Computed values

We ran r²SCAN+rVV10 on rescaled r²SCAN geometries on Cl trapped at a vacancy of Si in Pd2Si (space group P-62m) (the lowest of the inequivalent Si sites) (remark: not checked against measurements) and found that its common logarithm of the vacancy content per matrix atom that puts half of the Cl in Cl–vacancy complexes at 100 °C is -35.0, its common logarithm of the vacancy content per matrix atom that puts half of the Cl in Cl–vacancy complexes at 400 °C is -19.6 and its common logarithm of the vacancy content per matrix atom that puts half of the Cl in Cl–vacancy complexes at 800 °C is -12.5. When Cl at a vacancy trap on the Al sublattice of NbAl₃ (space group I4/mmm) (minimum-energy site among the crystallographically distinct Al positions) is calculated with PBEsol on rescaled r²SCAN geometries (remark: not checked against measurements), the common logarithm of the vacancy content per matrix atom that puts half of the Cl in Cl–vacancy complexes at 100 °C is -59.4, the common logarithm of the vacancy content per matrix atom that puts half of the Cl in Cl–vacancy complexes at 400 °C is -32.9 and the common logarithm of the vacancy content per matrix atom that puts half of the Cl in Cl–vacancy complexes at 800 °C is -20.7.